Calculated properties

W₂RhCo in No. 139, point defect Cu_{Co}, 1 out of 8 by r²SCAN+rVV10 → N(E) within ~0.4 eV of EF 0.551 states/eV per atom
AlIn3Cu2 in Fmm2 by PBEsol → N(E) within ~0.4 eV of EF 0.358 states/eV per atom, energy of mixing ΔE_mix (reference states: Al₂Cu and In₂Cu, both in space group I4/mcm) 47.74 meV atom⁻¹
tetragonal spinel ZnV₂O₄, point defect Au_{V}, 1 out of 8 by TM (remark: not the ground state) → N(E) within ~0.4 eV of EF 0.319 states/eV per atom, spin polarization near the Fermi level 96.73 %, total spin magnetic moment of the cell 12 μ_B, largest on-site spin moment 1.743 μ_B
CaCu5-type SrPt₅ by PBEsol → N(E) within ~0.4 eV of EF 0.679 states/eV per atom
L12 PtNi₃, point defect As_{Pt}, 1 out of 8 by PBEsol → N(E) within ~0.4 eV of EF 1.523 states/eV per atom, total spin magnetic moment of the cell 15.4 μ_B, largest on-site spin moment 0.625 μ_B
La₆P₅S in No. 12, point defect Y_{La} (site 2 of 2), 1 out of 18 by HSE06 → N(E) within ~0.4 eV of EF 0.166 states/eV per atom
Zr₃O in No. 167, point defect W_{Zr}, doped with 4.17% tungsten by mBEEF → N(E) within ~0.4 eV of EF 0.595 states/eV per atom
CoPt₃Cu₂ in No. 25, neutral point defect Co_{Pt} (next to 4 Co, 1 Cu and 7 Pt), 36-atom host supercell by HSE06 → N(E) within ~0.4 eV of EF 0.412 states/eV per atom, spin polarization near the Fermi level -11.43 %, total spin magnetic moment of the cell 18.35 μ_B, largest on-site spin moment 2.469 μ_B
Co4Cu in P-6m2, Ag substituting for Cu, 25% Ag by AM05 → N(E) within ~0.4 eV of EF 0.952 states/eV per atom, spin polarization near the Fermi level -52.52 %, total spin magnetic moment of the cell 24.98 μ_B, largest on-site spin moment 1.596 μ_B
half-Heusler ZrNiBi, point defect Fe_{Ni}, 1 out of 8 by PBEsol → N(E) within ~0.4 eV of EF 0.586 states/eV per atom
Ni₃Sn₂Sb in No. 63 by HSE06 → N(E) within ~0.4 eV of EF 0.351 states/eV per atom
Sr₂Ag₃InGa₄ in No. 115, neutral point defect V_{Ag} (5-fold site), 30-atom host supercell by rev-vdW-DF2 → N(E) within ~0.4 eV of EF 0.483 states/eV per atom